r2SCAN gives K₂CN₄O₅ [P2₁/c] an effective hole mass 22° away from the [101] direction of 21 m₀.
r2SCAN predicts that PbCrIO₆ [P312] has a hole effective mass in the ab plane of 6.3 m₀ and a mh* along c of 10 m₀.
r2SCAN+rVV10 gives Rb₂Cu₂SeS [Amm2] a hole mass along the a-axis of 0.23 m₀, a b-axis hole mass mh,b of 9.5 m₀ and a mh* along c of 49 m₀.
r2SCAN predicts that Cs₃HoF₆ [C2/m] has a m* of holes at 18° from the normal to (100) of 4.2 m₀, a hole band mass in a direction inclined at 18° to [001] of 12 m₀ and a b-axis hole mass mh,b of 14 m₀.
r2SCAN gives Na2UO2(P2O7) [Pna21] a mh* along c of 1.6 m₀, a hole mass along the a-axis of 2.6 m₀ and a b-axis hole mass mh,b of 26 m₀.
r2SCAN+rVV10 predicts that hafnium tetrachloride [C2/c] has a mh* (4° from a) of 1.6 m₀, a b-axis hole mass mh,b of 1.9 m₀ and a hole effective mass at 4 degrees from the direction perpendicular to the ab plane of 11 m₀.
r2SCAN+rVV10 gives K₂ScP₂S₇ [P1̄] an effective hole mass 8° away from the [101̄] direction of 2.7 m₀, a mh* (30° from a) of 4.2 m₀ and a mh* (6° from b) of 7.7 m₀.
r2SCAN gives Pb4Cu(SO4)2(OH)6 [P-1] a m* of holes at 7° from the normal to (100) of 8.8 m₀ and an effective hole mass 5° away from the [011] direction of 20 m₀.
r2SCAN predicts that AgZnF₅ [P1̄] has an effective hole mass 8° away from the [101̄] direction of 2.0 m₀, a hole effective mass mh* at 16° from the b* axis of 2.9 m₀ and an effective hole mass 23° away from the [11̄1] direction of 14 m₀.
r2SCAN+rVV10 gives K₃Ho₂YSe₆ [C2/m] a hole mass along the a-axis of 0.50 m₀, a b-axis hole mass mh,b of 0.50 m₀ and a hole effective mass perpendicular to the ab plane of 3.0 m₀.
r2SCAN+rVV10 predicts that BiAuS₂ [R3̄m] has a hole effective mass in the ab plane of 1.2 m₀ and a mh* along c of 0.40 m₀.
r2SCAN+U gives MgFeRhO4 [P4122] a hole effective mass in the ab plane of 3.2 m₀ and a mh* along c of 4.6 m₀.
r2SCAN predicts that BaTcF₆ [R3̄] has a hole effective mass in the ab plane of 17 m₀ and a mh* along c of 19 m₀.
r2SCAN+rVV10 gives Cs₄RbKSb₂ [P6̄m2] a hole effective mass in the ab plane of 2.0 m₀ and a mh* along c of 2.8 m₀.
r2SCAN+rVV10 predicts that Cs₂PO₄ [P2₁/m] has a b-axis hole mass mh,b of 4.8 m₀, a mh* (18° from a) of 5.6 m₀ and a hole effective mass at 18 degrees from the direction perpendicular to the ab plane of 9.1 m₀.
r2SCAN predicts that Ca₄TiN₄ [P1̄] has a m* of holes at 23° from the normal to (100) of 1.1 m₀, a mh* (21° from b) of 1.9 m₀ and a hole effective mass at 35 degrees from the direction perpendicular to the ab plane of 7.5 m₀.
r2SCAN+rVV10 gives CdC₂O₄·3H₂O [P1̄] an effective hole mass 5° away from the [101] direction of 3.1 m₀, an effective hole mass 24° away from the [111̄] direction of 8.9 m₀ and a hole effective mass mh* at 17° from the b* axis of 15 m₀.
r2SCAN+U gives CaLa₂CoO₆ [P1̄] a mh* (17° from b) of 2.3 m₀, a m* of holes at 18° from the normal to (100) of 4.6 m₀ and a hole effective mass at 2 degrees from the direction perpendicular to the ab plane of 22 m₀.
r2SCAN+U gives Ba₂LaCr₂TaO₈ [P4/mmm] a hole effective mass in the ab plane of 7.7 m₀ and a mh* along c of 0.78 m₀.
r2SCAN predicts that CaTi₂IrO₈ [Cmmm] has a b-axis hole mass mh,b of 0.56 m₀, a hole mass along the a-axis of 0.62 m₀ and a mh* along c of 27 m₀.
r2SCAN+rVV10 predicts that CsAgTcBr₆ [P312] has a hole effective mass in the ab plane of 20 m₀.
r2SCAN predicts that Rb₃InO₃ [C2/m] has a m* of holes at 14° from the normal to (100) of 11 m₀ and a hole band mass in a direction inclined at 14° to [001] of 20 m₀.
r2SCAN+rVV10 predicts that C₁₀H₄ClMnO₄S [P1̄] has an effective hole mass 3° away from the [101̄] direction of 2.3 m₀ and an effective hole mass 5° away from the [101] direction of 22 m₀.
r2SCAN+rVV10 gives Ba₂ZnTeSe₅ [Cmc2₁] a mh* along c of 0.53 m₀, a hole mass along the a-axis of 1.2 m₀ and a b-axis hole mass mh,b of 2.4 m₀.
r2SCAN+rVV10 predicts that HfSeS [P2₁/m] has a mh* along c of 0.40 m₀, a b-axis hole mass mh,b of 0.65 m₀ and a hole mass along the a-axis of 1.2 m₀.
r2SCAN gives SrMg(SO4)2 [R-3] a hole effective mass in the ab plane of 4.9 m₀ and a mh* along c of 20 m₀.
r2SCAN+U+rVV10 gives CsBe₂VCl₈ [R3̄] a hole effective mass in the ab plane of 2.9 m₀ and a mh* along c of 18 m₀.
r2SCAN gives Sm2Cu(SO4)2(TeO3)2 [P-1] a mh* (10° from b) of 40 m₀.
r2SCAN predicts that TcAlSi [P4/nmm] has a hole effective mass in the ab plane of 0.38 m₀.
r2SCAN+rVV10 predicts that C12H8N4O14Pr2 [C2/c] has a hole band mass in a direction inclined at 6° to [001] of 2.5 m₀, a b-axis hole mass mh,b of 4.4 m₀ and a m* of holes at 6° from the normal to (100) of 10 m₀.
r2SCAN+rVV10 predicts that RhBrCl₂ [C2/m] has an effective hole mass 16° away from the [101̄] direction of 1.1 m₀, a b-axis hole mass mh,b of 1.8 m₀ and an effective hole mass 15° away from the [101] direction of 3.0 m₀.
r2SCAN+U predicts that MnW(PO4)2 [P21/m] has a hole mass along the a-axis of 3.4 m₀, a b-axis hole mass mh,b of 5.5 m₀ and a hole effective mass perpendicular to the ab plane of 37 m₀.